Computed values

## La₂CrAl₃ (P6₃/mmc)
PBEsol+DMFT results
maximum dynamically screened moment of a d shell in the paramagnetic state: 4.038 μB
max. instantaneous d moment: 4.179 μB